Computed values

Ni₇In₂Si₈O₂₆ [#1] / r2SCAN+U (remark: the magnetic order is undecided) / largest atomic moment 1.72 μB / magnetisation 0.05 T
SrCaVO4 [P4/nmm] / r2SCAN+U / largest atomic moment 0.75 μB / magnetisation 0.00 T / lead of parallel spins over the best other order -70.7 meV per magnetic atom
MnB₂O₄ [#82] / r2SCAN+U / largest atomic moment 4.18 μB / magnetisation 0.00 T
Na₂NiCl₄ [#65] / r2SCAN+U / largest atomic moment 1.70 μB / magnetisation 0.00 T / lead of parallel spins over the best other order -1 meV per magnetic atom